compound	space group	theory	remark	net moment [μB per atom]
La2NiCoO6	R-3	r²SCAN+U	-	0.30
Li3Ca2Mg	P6_3/mmc	PBE	-	0.00
Rb3GdCu2S4	R-3m	r²SCAN	-	0.00
InSn2Ge2Te	P-3m1	r²SCAN+rVV10	-	0.00
Mn4Ni3Be5	P-6m2	r²SCAN	-	0.00
SnS2	I-42d	r²SCAN	-	0.00
Ti3ZnC2 MAX phase	-	r²SCAN	-	0.00
Ti2BrCl3	Ima2	r²SCAN+U+rVV10	-	0.00
NaCoPO4	Pc	PBE	-	0.00
LiEuSb	Pnma	PBE	-	2.33
PrBr3	P6_3/m	r²SCAN+rVV10	4f moments left out	0.00
MnVF6	Imma	r²SCAN+U	-	0.75
matlockite-type SrBrF	P4/nmm	HSEsol	-	0.00
Ta5B2P	I4/mcm	PBE	-	0.00
BaRhSbF	P4/nmm	r²SCAN	the magnetic order is undecided	0.08
NaPH2	P42/mnm	r²SCAN	-	0.00
LiSc3C4	Immm	r²SCAN	-	0.00
In2HfI6	P21/c	LDA	-	0.00
Mg2ZnS3	C2/m	r²SCAN+rVV10	-	0.00
La2Pt2AsP	P-3m1	r²SCAN	-	0.00
HfPt6Sn	Fm-3m	PBE	-	0.00
ScMg5Pt6Sn3	P31m	PBE	-	0.00
SrS·2H2O	P4mm	r²SCAN+rVV10	-	0.00
AlSbO3	C2/m	PBE	-	0.00